Computed values

Within B1WC, GeSi5 (I-4m2) (-2.4% strain along [001], no Poisson relaxation) is found to have a calculated minimum direct energy gap of 0.996 eV.
MgNiO2 (I41/amd) (biaxially strained by +1% in the (001) plane) was studied in PBEsol+DMFT (remark: not the ground state), where its maximum long-time d-shell magnetic moment in the paramagnetic phase equals 1.886 μ_B and its largest instantaneous d-electron local moment equals 1.914 μ_B.
Within PET-MAD-S 1.6 (machine-learned potential), K5NaO2Po (P4/mmm) (remark: without LO-TO splitting) is found to have a highest-frequency Γ mode without LO–TO splitting of 432 cm-1.
Within PBEsol, manganese nickel nitride (P-4m2) is found to have a net magnetic moment μ of 0.00 Bohr magnetons per atom.
Within M08-SO, BeCdSn2P4 (I-4) is found to have a calculated VBM–CBM gap of 3.39 eV.
Within M06-SX, Na2Zn2PAs (P-6m2) is found to have a calculated VBM–CBM gap of 1.71 eV.
Within LDA, Mg3Rh2PtIn3 (P-62m) is found to have a mean atomic volume of 16.9 Å^3/atom.
Within PET-OMat-S (machine-learned potential), MoTaNbC3 (P-3m1) is found to have a C44 of 206.6 GPa, a VRH Poisson's ratio of 0.270, a longitudinal wave velocity of the polycrystalline aggregate of 7.191 km/s, a vt (polycrystal) of 4.037 km/s and a θD from elastic constants of 600.8 K.